Computed values

Calculations on hexagonal Ba₅Bi₃ in P6₃/mcm, #193 with GGA-PBEsol (remark: doubtful) yield a density of states within about 0.4 eV of the Fermi energy of 0.454 states/eV per atom.

With GGA-PBE, we obtain for tetragonal Mg₂CdPI₂Cl in P4/mmm, #123 (uniaxial strain ∥ [001]: +2%) a mean strain normal to the load axis of -0.364 %.